{"compound": "amorphous InGaZnO₄", "system": "Ga atom (bonded to 4 O; to 5 O without the defect; 2.14 Å from the defect) at an O vacancy holding one H (charge -1; as H on metal; the missing O was bonded to 1 In, 1 Ga and 1 Zn; nearest metals In at 1.8 Å, Zn at 1.9 Å, Ga at 2.1 Å, In at 2.7 Å and In at 3.5 Å)", "method": "LAK on r2SCAN geometries", "remark": "such values missed their lab check; a learned potential made the glass; it may ionize in a larger cell; metals trap two of the electrons, and in HSE06 such forms are almost never as stable as charge +1", "quadrupole coupling C_Q of ⁷¹Ga [MHz]": 29.6}